Within rev-vdW-DF2, Zr substituting for one N atom 4.3 Å below the (100) surface of TiN (optimized geometry has Zr off its nominal site) is found to have a signed vertical distance of Zr above the clean slab's top atoms of -3.39 Å, a shift of Zr from its lattice site of 1.22 Å, a minimum Zr–N interatomic distance of 2.14 Å, a minimum Zr–Ti interatomic distance of 2.24 Å, an AIM atomic charge q_Zr of 0.61 e and a maximum atomic displacement d_max in the host of 0.85 Å. Within rev-vdW-DF2, Zr in place of one Nb atom 4.1 Å below the Si-terminated NbSi2(10-12) surface is found to have a signed vertical distance of Zr above the clean slab's top atoms of -4.12 Å, a shift of Zr from its lattice site of 0.03 Å, a minimum Zr–Si interatomic distance of 2.66 Å, a minimum Zr–Nb interatomic distance of 3.20 Å, an AIM atomic charge q_Zr of 1.19 e and a maximum atomic displacement d_max in the host of 0.07 Å.